Relaxed structures from a DFT study of the reaction O-H* + SiCl4 → O-SiCl3* + HCl (first ligand exchange) on hydroxylated wurtzite ZnO(0001), with 5.6 bridging OH per nm²

They can include metastable forms, forms that only their symmetry keeps from distorting, and reference structures, such as a clean host or a free molecule. Many lattices were held, and may come from another functional. Learned potentials proposed many of the starting structures, and made any amorphous part.

A slab (4 Cl, 12 H, 54 O, 1 Si and 48 Zn atoms), relaxed in r2SCAN+rVV10 with the first 54 atoms held:
119
Lattice="11.174 0 0 -5.587 9.677 0 0 0 27.5" pbc="T T F"
H 0.863 1.576 6
H 6.45 1.576 6
H 0.863 4.802 6
H 6.45 4.801 6
H 0.863 8.027 6
H 6.45 8.027 6
O 0.86 1.577 6.964
O 6.447 1.577 6.964
O 3.672 3.197 6.997
O 9.259 3.197 6.997
O 0.86 4.803 6.964
O 6.447 4.803 6.964
O -1.915 6.423 6.997
O 3.672 6.423 6.997
O 0.86 8.028 6.964
O 6.447 8.029 6.964
O -1.915 9.648 6.997
O 3.672 9.649 6.997
Zn 4.475 1.585 7.592
Zn 10.062 1.585 7.592
Zn 1.898 3.19 7.625
Zn 7.486 3.19 7.625
Zn -1.112 4.81 7.592
Zn 4.475 4.81 7.592
Zn -3.689 6.416 7.625
Zn 1.899 6.416 7.625
Zn -1.112 8.036 7.592
Zn 4.475 8.036 7.592
Zn -3.689 9.642 7.625
Zn 1.898 9.642 7.625
O 4.606 1.587 9.586
O 10.193 1.587 9.586
O 1.751 3.179 9.559
O 7.339 3.179 9.559
O -0.981 4.812 9.586
O 4.606 4.812 9.586
O 1.752 6.405 9.559
O 7.339 6.405 9.559
O -0.981 8.038 9.586
O 4.606 8.038 9.586
O -3.836 9.63 9.559
O 1.751 9.63 9.559
Zn 3.638 3.2 10.166
Zn 9.225 3.2 10.166
Zn -1.949 6.425 10.166
Zn 3.638 6.425 10.166
Zn -1.949 9.651 10.166
Zn 3.638 9.651 10.166
Zn 0.864 1.565 10.272
Zn 6.451 1.565 10.272
Zn 0.864 4.791 10.272
Zn 6.451 4.79 10.272
Zn 0.864 8.016 10.272
Zn 6.451 8.016 10.272
O 3.599 3.182 12.123
O 9.186 3.21 12.14
O 3.572 6.416 12.132
O -1.994 9.634 12.138
O 3.609 9.649 12.122
O 0.899 1.556 12.222
O 6.479 1.605 12.224
O 0.908 4.797 12.237
O 6.441 4.776 12.219
O -1.992 6.408 12.168
O 0.9 8.044 12.24
O 6.442 8.055 12.221
Zn 4.566 1.579 12.705
Zn 10.16 1.584 12.686
Zn -0.985 4.782 12.719
Zn 4.529 4.805 12.727
Zn -1.006 8.049 12.689
Zn 4.532 8.021 12.733
Zn 7.399 0.005 12.917
Zn 1.803 3.16 12.944
Zn 7.291 6.415 12.856
Zn 7.382 3.203 12.982
Zn 1.784 6.417 12.99
Zn -3.798 9.633 12.985
O 4.563 1.541 14.628
O 10.16 1.603 14.607
O 4.484 4.805 14.65
O -0.952 4.844 14.698
O -1.01 7.972 14.661
O 4.476 8.004 14.659
O 7.44 0.082 14.908
O 1.837 3.1 14.924
Zn -2.006 6.388 14.915
O 7.295 6.413 14.851
O 7.437 3.249 14.976
O 1.728 6.462 14.995
O -3.751 9.585 14.983
Zn 3.752 9.674 15.335
Zn -1.829 3.201 15.371
Zn 3.735 3.156 15.364
Zn 0.801 8.163 15.449
Zn -1.843 9.617 15.372
Zn 3.678 6.394 15.463
Zn 0.712 1.543 15.6
Zn 6.299 1.618 15.6
Zn 0.827 4.704 15.624
Zn 6.239 4.801 15.602
Zn 6.236 8.02 15.606
O 5.336 3.141 16.703
O -0.27 3.177 16.7
O 5.41 6.411 16.715
O -0.231 9.548 16.666
O 5.317 9.664 16.704
Cl 2.485 4.941 17.639
O 0.053 6.218 17.568
H -0.258 9.431 17.626
H 5.191 3.145 17.654
H -0.313 3.27 17.657
H 5.227 6.396 17.661
H -0.751 6.733 17.731
H 5.196 9.671 17.659
Cl 2.643 8.027 18.101
Si 1.199 6.638 18.699
Cl -0.105 8.146 19.598
Cl 1.506 5.65 20.467

A slab (4 Cl, 12 H, 54 O, 1 Si and 48 Zn atoms), relaxed in r2SCAN+rVV10 with the first 54 atoms held:
119
Lattice="11.174 0 0 -5.587 9.677 0 0 0 27.5" pbc="T T F"
H 0.863 1.576 6
H 6.45 1.576 6
H 0.863 4.802 6
H 6.45 4.801 6
H 0.863 8.027 6
H 6.45 8.027 6
O 0.86 1.577 6.964
O 6.447 1.577 6.964
O 3.672 3.197 6.997
O 9.259 3.197 6.997
O 0.86 4.803 6.964
O 6.447 4.803 6.964
O -1.915 6.423 6.997
O 3.672 6.423 6.997
O 0.86 8.028 6.964
O 6.447 8.029 6.964
O -1.915 9.648 6.997
O 3.672 9.649 6.997
Zn 4.475 1.585 7.592
Zn 10.062 1.585 7.592
Zn 1.898 3.19 7.625
Zn 7.486 3.19 7.625
Zn -1.112 4.81 7.592
Zn 4.475 4.81 7.592
Zn -3.689 6.416 7.625
Zn 1.899 6.416 7.625
Zn -1.112 8.036 7.592
Zn 4.475 8.036 7.592
Zn -3.689 9.642 7.625
Zn 1.898 9.642 7.625
O 4.606 1.587 9.586
O 10.193 1.587 9.586
O 1.751 3.179 9.559
O 7.339 3.179 9.559
O -0.981 4.812 9.586
O 4.606 4.812 9.586
O 1.752 6.405 9.559
O 7.339 6.405 9.559
O -0.981 8.038 9.586
O 4.606 8.038 9.586
O -3.836 9.63 9.559
O 1.751 9.63 9.559
Zn 3.638 3.2 10.166
Zn 9.225 3.2 10.166
Zn -1.949 6.425 10.166
Zn 3.638 6.425 10.166
Zn -1.949 9.651 10.166
Zn 3.638 9.651 10.166
Zn 0.864 1.565 10.272
Zn 6.451 1.565 10.272
Zn 0.864 4.791 10.272
Zn 6.451 4.79 10.272
Zn 0.864 8.016 10.272
Zn 6.451 8.016 10.272
O 3.596 3.174 12.13
O 9.193 3.224 12.144
O -2.002 6.409 12.13
O 3.573 6.414 12.139
O -1.988 9.62 12.139
O 3.605 9.657 12.121
O 0.902 1.559 12.226
O 6.477 1.601 12.226
O 6.446 4.78 12.214
O 6.454 8.054 12.214
O 0.883 4.798 12.256
O 0.892 8.034 12.25
Zn 4.564 1.563 12.701
Zn 10.159 1.596 12.679
Zn 4.543 4.798 12.708
Zn -1.031 8.008 12.718
Zn 4.549 8.03 12.7
Zn -1.026 4.829 12.766
Zn 1.795 3.166 12.939
Zn 7.331 6.415 12.875
Zn 1.805 9.675 12.91
Zn 7.384 3.208 12.965
Zn 1.779 6.413 12.978
Zn -3.791 9.629 12.98
O 4.562 1.508 14.631
O 10.157 1.618 14.604
O 4.486 4.779 14.637
O 4.492 8.033 14.623
O -1.025 4.895 14.727
O -1.022 7.923 14.664
O 7.254 6.412 14.819
O 7.431 0.057 14.914
O 1.836 3.129 14.946
O 7.425 3.234 14.965
O 1.759 6.428 15.031
O -3.749 9.601 14.982
Zn 9.339 0.005 15.315
Zn 3.745 3.129 15.331
Zn -2.062 6.423 15.338
Zn -1.843 3.217 15.36
Zn 3.715 6.412 15.358
Zn 0.774 8.142 15.42
Zn -1.836 9.569 15.373
Zn 0.76 4.7 15.527
Zn 0.708 1.532 15.596
Zn 6.306 1.618 15.573
Zn 6.255 4.815 15.578
Zn 6.255 8.005 15.589
O 5.333 3.129 16.696
O -0.259 3.153 16.695
O 5.314 6.406 16.689
O -0.226 9.516 16.69
O 5.303 9.644 16.694
H -0.357 3.267 17.646
O 0.476 5.885 17.552
H 5.235 6.407 17.647
H -0.376 9.339 17.625
H 5.256 3.084 17.653
H -0.503 6.149 17.684
Cl -2.304 6.602 17.656
H 5.208 9.664 17.651
Cl 2.553 7.965 18.238
Cl 2.98 4.706 18.488
Si 1.608 6.199 18.639
Cl 0.868 6.29 20.517

A slab (4 Cl, 12 H, 54 O, 1 Si and 48 Zn atoms), relaxed in r2SCAN+rVV10 with the first 54 atoms held:
119
Lattice="11.174 0 0 -5.587 9.677 0 0 0 27.5" pbc="T T F"
H 0.863 1.576 6
H 6.45 1.576 6
H 0.863 4.802 6
H 6.45 4.801 6
H 0.863 8.027 6
H 6.45 8.027 6
O 0.86 1.577 6.964
O 6.447 1.577 6.964
O 3.672 3.197 6.997
O 9.259 3.197 6.997
O 0.86 4.803 6.964
O 6.447 4.803 6.964
O -1.915 6.423 6.997
O 3.672 6.423 6.997
O 0.86 8.028 6.964
O 6.447 8.029 6.964
O -1.915 9.648 6.997
O 3.672 9.649 6.997
Zn 4.475 1.585 7.592
Zn 10.062 1.585 7.592
Zn 1.898 3.19 7.625
Zn 7.486 3.19 7.625
Zn -1.112 4.81 7.592
Zn 4.475 4.81 7.592
Zn -3.689 6.416 7.625
Zn 1.899 6.416 7.625
Zn -1.112 8.036 7.592
Zn 4.475 8.036 7.592
Zn -3.689 9.642 7.625
Zn 1.898 9.642 7.625
O 4.606 1.587 9.586
O 10.193 1.587 9.586
O 1.751 3.179 9.559
O 7.339 3.179 9.559
O -0.981 4.812 9.586
O 4.606 4.812 9.586
O 1.752 6.405 9.559
O 7.339 6.405 9.559
O -0.981 8.038 9.586
O 4.606 8.038 9.586
O -3.836 9.63 9.559
O 1.751 9.63 9.559
Zn 3.638 3.2 10.166
Zn 9.225 3.2 10.166
Zn -1.949 6.425 10.166
Zn 3.638 6.425 10.166
Zn -1.949 9.651 10.166
Zn 3.638 9.651 10.166
Zn 0.864 1.565 10.272
Zn 6.451 1.565 10.272
Zn 0.864 4.791 10.272
Zn 6.451 4.79 10.272
Zn 0.864 8.016 10.272
Zn 6.451 8.016 10.272
O 3.595 3.179 12.124
O 9.184 3.207 12.141
O 3.57 6.413 12.132
O -1.997 9.631 12.138
O 3.606 9.645 12.124
O 0.894 1.553 12.224
O 6.476 1.603 12.225
O 0.905 4.793 12.237
O 6.438 4.774 12.219
O -1.995 6.403 12.169
O 0.896 8.042 12.24
O 6.437 8.051 12.222
Zn 4.563 1.577 12.703
Zn 10.156 1.581 12.692
Zn -0.987 4.778 12.722
Zn 4.526 4.801 12.726
Zn -1.009 8.045 12.687
Zn 4.527 8.016 12.735
Zn 7.394 0.003 12.916
Zn 1.798 3.158 12.944
Zn 7.289 6.413 12.857
Zn 7.379 3.201 12.981
Zn 1.78 6.415 12.987
Zn -3.8 9.63 12.982
O 4.557 1.536 14.627
O 10.149 1.601 14.612
O 4.48 4.797 14.649
O -0.95 4.839 14.701
O -1.019 7.969 14.659
O 4.47 7.997 14.662
O 7.433 0.072 14.908
O 1.832 3.089 14.924
Zn -2.006 6.38 14.92
O 7.294 6.405 14.853
O 7.431 3.244 14.977
O 1.724 6.458 14.987
O -3.758 9.578 14.982
Zn 3.746 9.667 15.335
Zn -1.837 3.201 15.377
Zn 3.73 3.15 15.364
Zn 0.791 8.152 15.442
Zn -1.851 9.614 15.37
Zn 3.672 6.383 15.465
Zn 0.703 1.536 15.598
Zn 6.293 1.61 15.596
Zn 0.828 4.695 15.627
Zn 6.236 4.795 15.599
Zn 6.232 8.01 15.602
O 5.331 3.133 16.702
O -0.282 3.181 16.706
O 5.406 6.402 16.715
O -0.242 9.541 16.667
O 5.315 9.663 16.704
Cl 2.453 4.954 17.613
O 0.045 6.316 17.588
H -0.261 9.453 17.63
H 10.778 0.012 17.658
H 5.175 3.134 17.652
H -0.325 3.274 17.663
H 5.219 6.383 17.659
H -0.742 6.857 17.746
Cl 2.684 8.035 18.115
Si 1.199 6.701 18.718
Cl -0.042 8.228 19.649
Cl 1.506 5.666 20.457

A slab (4 Cl, 12 H, 54 O, 1 Si and 48 Zn atoms), relaxed in r2SCAN+rVV10 with the first 54 atoms held:
119
Lattice="11.174 0 0 -5.587 9.677 0 0 0 27.5" pbc="T T F"
H 0.863 1.576 6
H 6.45 1.576 6
H 0.863 4.802 6
H 6.45 4.801 6
H 0.863 8.027 6
H 6.45 8.027 6
O 0.86 1.577 6.964
O 6.447 1.577 6.964
O 3.672 3.197 6.997
O 9.259 3.197 6.997
O 0.86 4.803 6.964
O 6.447 4.803 6.964
O -1.915 6.423 6.997
O 3.672 6.423 6.997
O 0.86 8.028 6.964
O 6.447 8.029 6.964
O -1.915 9.648 6.997
O 3.672 9.649 6.997
Zn 4.475 1.585 7.592
Zn 10.062 1.585 7.592
Zn 1.898 3.19 7.625
Zn 7.486 3.19 7.625
Zn -1.112 4.81 7.592
Zn 4.475 4.81 7.592
Zn -3.689 6.416 7.625
Zn 1.899 6.416 7.625
Zn -1.112 8.036 7.592
Zn 4.475 8.036 7.592
Zn -3.689 9.642 7.625
Zn 1.898 9.642 7.625
O 4.606 1.587 9.586
O 10.193 1.587 9.586
O 1.751 3.179 9.559
O 7.339 3.179 9.559
O -0.981 4.812 9.586
O 4.606 4.812 9.586
O 1.752 6.405 9.559
O 7.339 6.405 9.559
O -0.981 8.038 9.586
O 4.606 8.038 9.586
O -3.836 9.63 9.559
O 1.751 9.63 9.559
Zn 3.638 3.2 10.166
Zn 9.225 3.2 10.166
Zn -1.949 6.425 10.166
Zn 3.638 6.425 10.166
Zn -1.949 9.651 10.166
Zn 3.638 9.651 10.166
Zn 0.864 1.565 10.272
Zn 6.451 1.565 10.272
Zn 0.864 4.791 10.272
Zn 6.451 4.79 10.272
Zn 0.864 8.016 10.272
Zn 6.451 8.016 10.272
O 3.6 3.183 12.123
O 9.182 3.214 12.141
O 3.565 6.416 12.133
O -1.995 9.634 12.137
O 3.608 9.649 12.121
O 0.899 1.555 12.223
O 6.478 1.608 12.222
O 0.902 4.794 12.241
O 6.441 4.781 12.223
O -1.994 6.41 12.167
O 0.897 8.041 12.24
O 6.445 8.051 12.223
Zn 4.566 1.578 12.702
Zn 10.158 1.587 12.68
Zn -0.995 4.789 12.727
Zn 4.529 4.807 12.722
Zn -1.01 8.047 12.694
Zn 4.533 8.02 12.721
Zn 7.394 0.005 12.91
Zn 1.803 3.16 12.939
Zn 7.299 6.415 12.872
Zn 7.379 3.204 12.983
Zn 1.776 6.416 12.992
Zn -3.796 9.632 12.985
O 4.565 1.544 14.623
O 10.157 1.611 14.6
O 4.475 4.813 14.646
O 4.478 8.006 14.646
O -0.96 4.849 14.705
O -1.008 7.987 14.662
O 7.44 0.082 14.897
O 1.846 3.095 14.923
O 7.303 6.414 14.87
O 7.426 3.249 14.982
Zn -1.993 6.406 14.978
O 1.715 6.45 15.007
O -3.751 9.587 14.984
Zn 9.34 0.001 15.315
Zn -1.839 3.204 15.371
Zn 3.742 3.157 15.356
Zn 3.668 6.406 15.45
Zn -1.844 9.626 15.381
Zn 0.796 8.179 15.453
Zn 0.708 1.536 15.597
Zn 6.296 1.62 15.605
Zn 0.83 4.681 15.592
Zn 6.233 4.806 15.602
Zn 6.232 8.014 15.603
O -0.272 3.154 16.687
O 5.317 3.159 16.705
O 5.371 6.401 16.711
O -0.225 9.595 16.671
O 5.314 9.652 16.695
H -0.299 3.262 17.642
H -0.254 9.473 17.629
H 5.174 9.669 17.647
H 5.162 3.157 17.656
H 5.201 6.381 17.658
Cl 2.271 4.962 17.772
Cl -0.507 6.346 17.792
Cl 2.628 8.034 17.868
Si 1.265 6.764 18.852
Cl 0.335 8.456 19.879
O 1.656 5.98 20.229
H 1.373 6.475 21.007

A slab (4 Cl, 12 H, 54 O, 1 Si and 48 Zn atoms), relaxed in r2SCAN+rVV10 with the first 54 atoms held:
119
Lattice="11.174 0 0 -5.587 9.677 0 0 0 27.5" pbc="T T F"
H 0.863 1.576 6
H 6.45 1.576 6
H 0.863 4.802 6
H 6.45 4.802 6
H 0.863 8.027 6
H 6.45 8.027 6
O 0.86 1.577 6.964
O 6.447 1.577 6.964
O 3.672 3.197 6.997
O 9.259 3.197 6.997
O 0.86 4.803 6.964
O 6.447 4.803 6.964
O -1.915 6.423 6.997
O 3.672 6.423 6.997
O 0.86 8.028 6.964
O 6.447 8.029 6.964
O -1.915 9.648 6.997
O 3.672 9.648 6.997
Zn 4.475 1.585 7.592
Zn 10.062 1.585 7.592
Zn 1.898 3.19 7.626
Zn 7.486 3.19 7.626
Zn -1.112 4.81 7.592
Zn 4.475 4.81 7.592
Zn -3.688 6.416 7.626
Zn 1.898 6.416 7.626
Zn -1.112 8.036 7.592
Zn 4.475 8.036 7.592
Zn -3.688 9.642 7.626
Zn 1.898 9.642 7.626
O 4.606 1.587 9.586
O 10.193 1.587 9.586
O 1.752 3.179 9.559
O 7.339 3.179 9.559
O -0.981 4.812 9.586
O 4.606 4.812 9.586
O 1.752 6.405 9.559
O 7.339 6.405 9.559
O -0.981 8.038 9.586
O 4.606 8.038 9.586
O -3.836 9.63 9.559
O 1.752 9.63 9.559
Zn 3.638 3.2 10.166
Zn 9.225 3.2 10.166
Zn -1.949 6.425 10.166
Zn 3.638 6.425 10.166
Zn -1.949 9.651 10.166
Zn 3.638 9.651 10.166
Zn 0.864 1.565 10.272
Zn 6.451 1.565 10.272
Zn 0.864 4.791 10.272
Zn 6.451 4.79 10.272
Zn 0.864 8.016 10.272
Zn 6.451 8.016 10.272
O 3.579 3.189 12.128
O 9.168 3.191 12.132
O -2.012 6.416 12.134
O 3.58 6.416 12.127
O -2.004 9.641 12.132
O 3.58 9.643 12.128
O 0.89 1.572 12.233
O 6.477 1.574 12.233
O 0.882 4.798 12.233
O 6.476 4.798 12.234
O 0.883 8.026 12.233
O 6.476 8.027 12.234
Zn 4.559 1.579 12.68
Zn 10.146 1.578 12.679
Zn -1.034 4.805 12.689
Zn 4.556 4.801 12.676
Zn -1.034 8.027 12.689
Zn 4.557 8.029 12.675
Zn 1.779 3.187 12.966
Zn 7.367 3.186 12.971
Zn 1.777 6.413 12.958
Zn 7.359 6.414 12.974
Zn -3.804 9.638 12.97
Zn 1.781 9.637 12.964
O 4.54 1.581 14.609
O 10.127 1.572 14.608
O -1.058 4.806 14.621
O 4.533 4.8 14.603
O -1.055 8.024 14.621
O 4.535 8.028 14.603
O 1.796 3.192 14.977
O 7.387 3.184 14.986
O 1.8 6.413 14.963
O 7.371 6.414 14.988
O -3.785 9.644 14.986
O 1.797 9.635 14.976
Zn 3.712 3.19 15.318
Zn 9.308 3.182 15.314
Zn -1.879 6.416 15.322
Zn 3.713 6.415 15.312
Zn -1.864 9.647 15.315
Zn 3.713 9.638 15.315
Zn 0.678 1.578 15.587
Zn 6.266 1.574 15.587
Zn 0.679 4.804 15.582
Zn 6.25 4.797 15.583
Zn 0.682 8.022 15.58
Zn 6.252 8.033 15.583
O -0.302 3.179 16.715
O 5.266 3.191 16.713
O -0.275 6.414 16.715
O 5.24 6.415 16.729
O 5.268 9.638 16.712
O -0.301 9.65 16.715
H -0.437 3.181 17.667
H 5.135 3.215 17.666
H -0.342 6.417 17.675
H 5.029 6.414 17.668
H 5.137 9.614 17.665
H -0.436 9.652 17.667
Cl 8.072 4.738 18.104
Cl -3.106 8.092 18.118
Si -3.215 6.41 19.23
Cl 6.217 6.403 20.267
Cl -1.657 6.407 20.529

A slab (4 Cl, 12 H, 54 O, 1 Si and 48 Zn atoms), relaxed in r2SCAN+rVV10 with the first 54 atoms held:
119
Lattice="11.174 0 0 -5.587 9.677 0 0 0 27.5" pbc="T T F"
H 0.863 1.576 6
H 6.45 1.576 6
H 0.863 4.802 6
H 6.45 4.801 6
H 0.863 8.027 6
H 6.45 8.027 6
O 0.86 1.577 6.964
O 6.447 1.577 6.964
O 3.672 3.197 6.997
O 9.259 3.197 6.997
O 0.86 4.803 6.964
O 6.447 4.803 6.964
O -1.915 6.423 6.997
O 3.672 6.423 6.997
O 0.86 8.028 6.964
O 6.447 8.029 6.964
O -1.915 9.648 6.997
O 3.672 9.649 6.997
Zn 4.475 1.585 7.592
Zn 10.062 1.585 7.592
Zn 1.898 3.19 7.625
Zn 7.486 3.19 7.625
Zn -1.112 4.81 7.592
Zn 4.475 4.81 7.592
Zn -3.689 6.416 7.625
Zn 1.899 6.416 7.625
Zn -1.112 8.036 7.592
Zn 4.475 8.036 7.592
Zn -3.689 9.642 7.625
Zn 1.898 9.642 7.625
O 4.606 1.587 9.586
O 10.193 1.587 9.586
O 1.751 3.179 9.559
O 7.339 3.179 9.559
O -0.981 4.812 9.586
O 4.606 4.812 9.586
O 1.752 6.405 9.559
O 7.339 6.405 9.559
O -0.981 8.038 9.586
O 4.606 8.038 9.586
O -3.836 9.63 9.559
O 1.751 9.63 9.559
Zn 3.638 3.2 10.166
Zn 9.225 3.2 10.166
Zn -1.949 6.425 10.166
Zn 3.638 6.425 10.166
Zn -1.949 9.651 10.166
Zn 3.638 9.651 10.166
Zn 0.864 1.565 10.272
Zn 6.451 1.565 10.272
Zn 0.864 4.791 10.272
Zn 6.451 4.79 10.272
Zn 0.864 8.016 10.272
Zn 6.451 8.016 10.272
O 3.624 3.163 12.132
O 9.195 3.215 12.132
O -2.005 6.435 12.136
O 3.584 6.406 12.133
O -2.012 9.665 12.135
O 3.575 9.656 12.136
O 0.86 1.572 12.21
O 6.471 1.578 12.246
O 0.891 4.779 12.24
O 6.471 4.811 12.227
O 0.894 8.014 12.246
O 6.443 8.001 12.218
Zn 10.136 1.587 12.72
Zn -1.028 4.832 12.705
Zn 4.56 4.794 12.706
Zn 4.537 8.035 12.702
Zn -1.036 8.053 12.68
Zn 4.569 1.564 12.775
Zn 1.816 3.145 12.915
Zn 7.385 3.207 12.929
Zn 1.791 6.39 12.943
Zn -3.848 9.626 12.906
Zn 7.36 6.418 12.975
Zn 1.779 9.642 12.967
O 10.103 1.613 14.649
O 4.52 4.78 14.628
O 4.45 8.035 14.625
O -1.032 8.123 14.61
O 4.59 1.504 14.735
O -1.006 4.909 14.653
O 1.866 3.084 14.894
O 7.454 3.255 14.917
O -3.918 9.602 14.869
O 1.778 6.336 15.002
O 7.388 6.437 14.972
O 1.751 9.638 15
Zn -1.828 3.263 15.336
Zn 3.717 6.393 15.346
Zn -1.877 6.505 15.344
Zn -2.043 9.65 15.284
Zn 3.758 3.156 15.421
Zn 0.789 4.649 15.402
Zn 3.692 9.672 15.366
Zn 6.383 1.692 15.548
Zn 0.73 7.97 15.463
Zn 0.686 1.537 15.634
Zn 6.276 4.841 15.599
Zn 6.206 8.033 15.604
O -0.231 3.312 16.675
O 5.416 3.254 16.672
O 5.275 6.448 16.705
O 5.241 9.659 16.718
O -0.565 7.029 16.866
H -1.29 8.34 17.268
O -1.821 9.216 17.271
H 5.347 3.219 17.637
H -0.268 3.314 17.637
H -0.32 6.505 17.637
H 5.175 6.447 17.662
H 5.163 9.669 17.678
Cl 2.528 1.852 17.834
Cl 6.331 0.328 17.908
Si 4.194 0.604 18.514
Cl 4.858 2.289 19.696
Cl -1.843 9.05 20.102

A slab (3 Cl, 11 H, 54 O, 1 Si and 48 Zn atoms), relaxed in r2SCAN+rVV10 with the first 54 atoms held:
117
Lattice="11.174 0 0 -5.587 9.677 0 0 0 27.5" pbc="T T F"
H 0.863 1.576 6
H 6.45 1.576 6
H 0.863 4.802 6
H 6.45 4.801 6
H 0.863 8.027 6
H 6.45 8.027 6
O 0.86 1.577 6.964
O 6.447 1.577 6.964
O 3.672 3.197 6.997
O 9.259 3.197 6.997
O 0.86 4.803 6.964
O 6.447 4.803 6.964
O -1.915 6.423 6.997
O 3.672 6.423 6.997
O 0.86 8.028 6.964
O 6.447 8.029 6.964
O -1.915 9.648 6.997
O 3.672 9.649 6.997
Zn 4.475 1.585 7.592
Zn 10.062 1.585 7.592
Zn 1.898 3.19 7.625
Zn 7.486 3.19 7.625
Zn -1.112 4.81 7.592
Zn 4.475 4.81 7.592
Zn -3.689 6.416 7.625
Zn 1.899 6.416 7.625
Zn -1.112 8.036 7.592
Zn 4.475 8.036 7.592
Zn -3.689 9.642 7.625
Zn 1.898 9.642 7.625
O 4.606 1.587 9.586
O 10.193 1.587 9.586
O 1.751 3.179 9.559
O 7.339 3.179 9.559
O -0.981 4.812 9.586
O 4.606 4.812 9.586
O 1.752 6.405 9.559
O 7.339 6.405 9.559
O -0.981 8.038 9.586
O 4.606 8.038 9.586
O -3.836 9.63 9.559
O 1.751 9.63 9.559
Zn 3.638 3.2 10.166
Zn 9.225 3.2 10.166
Zn -1.949 6.425 10.166
Zn 3.638 6.425 10.166
Zn -1.949 9.651 10.166
Zn 3.638 9.651 10.166
Zn 0.864 1.565 10.272
Zn 6.451 1.565 10.272
Zn 0.864 4.791 10.272
Zn 6.451 4.79 10.272
Zn 0.864 8.016 10.272
Zn 6.451 8.016 10.272
O 3.605 3.185 12.127
O 9.175 3.197 12.131
O -2.01 6.417 12.127
O 3.564 6.417 12.146
O -1.999 9.639 12.13
O 3.606 9.649 12.127
O 0.892 1.558 12.227
O 6.479 1.593 12.227
O 0.898 4.8 12.246
O 6.461 4.796 12.227
O 0.898 8.03 12.245
O 6.462 8.032 12.228
Zn 4.567 1.57 12.698
Zn 10.153 1.589 12.698
Zn -1.03 4.809 12.681
Zn 4.553 4.809 12.707
Zn -1.03 8.026 12.677
Zn 4.555 8.025 12.707
Zn 1.802 3.162 12.926
Zn 7.347 6.414 12.946
Zn 1.803 9.668 12.926
Zn 7.375 3.204 12.975
Zn 1.771 6.416 12.99
Zn -3.798 9.626 12.975
O 4.562 1.534 14.625
O 10.149 1.618 14.626
O -1.024 4.835 14.612
O 4.5 4.808 14.635
O -1.024 7.994 14.609
O 4.502 8.022 14.635
O 7.43 0.03 14.926
O 1.843 3.124 14.926
O 7.331 6.414 14.931
O 7.406 3.221 14.976
O -3.767 9.609 14.976
O 1.718 6.416 15.089
Zn 3.748 3.155 15.323
Zn -1.937 6.416 15.276
Zn 3.749 9.674 15.323
Zn -1.855 3.226 15.353
Zn 3.687 6.415 15.369
Zn -1.855 9.602 15.352
Zn 0.726 4.694 15.471
Zn 0.726 8.137 15.47
Zn 0.71 1.544 15.587
Zn 6.297 1.61 15.585
Zn 6.252 4.814 15.623
Zn 6.254 8.013 15.623
O 5.296 3.162 16.705
O -0.222 3.257 16.683
O 5.252 6.413 16.72
O -0.227 9.568 16.683
O 5.297 9.664 16.705
O -1.017 6.413 17.061
H -0.353 3.395 17.627
H -0.36 9.421 17.625
H 5.18 3.153 17.66
H 5.206 6.412 17.681
H 5.182 9.667 17.66
Cl 7.961 4.76 18.326
Si -1.953 6.408 18.309
Cl -3.21 8.058 18.339
Cl -0.966 6.397 20.096
